Calculated properties

AlMoO4 (Cmmm), substrate: TiO2(110) by r2SCAN+U -> strain at the best simple match to rutile TiO2(110) 1 %, smallest cell that fits rutile TiO2(110) within 2% 19 Å²